First-principles data

compound & symmetry & method & remark & net magnetic moment [μB/atom] \\
\hline
Sr$_{9}$Ni$_{7}$O$_{21}$ (strontium nickel oxide) & No. 167 & r2SCAN+U & the magnetic order is undecided & 0.0 \\